First-principles data

Compound & Symmetry & Functional & Remark & Energy of mixing from InGaAs2 and InGaP2 in the Amm2 structure [meV/atom] \\
\hline
In4Ga4As7P & Pm & GGA-PBE & - & 4.536 \\
As3 Ga4 In4 P5 & #38 & PBE+D3 & doubtful: it includes the strain energy of another functional's geometry & 3.474 \\